Calculated properties

According to hybrid DFT (HSE06), an Al-for-B substitution (AlB) in h-boron nitride (total magnetic moment 0 μB for q = 0 and 1 μB for q = -1) (remark: one charge is never the lowest (negative U); such values missed their lab check) has a Franck–Condon shift dFC in charge state 0, from the geometry of charge state -1 of 1.92 eV.
According to DFT (r2SCAN), a Cr-for-Si substitution (CrSi) in 3C-silicon carbide (total magnetic moment 1 μB for q = +1 and 2 μB for q = 0) (remark: such values missed their lab check) has a Franck–Condon shift dFC in charge state +1, from the geometry of charge state 0 of 0.27 eV, a Huang–Rhys S of the final charge state +1 after a vertical transition at the geometry of charge state 0 of 3.0, an effective phonon energy at charge +1, +1/0 configuration coordinate of 79 meV, a Franck–Condon shift dFC in charge state 0, from the geometry of charge state +1 of 0.30 eV, a Huang–Rhys S of the final charge state 0 after a vertical transition at the geometry of charge state +1 of 3.4 and an effective phonon energy at charge 0, +1/0 configuration coordinate of 81 meV.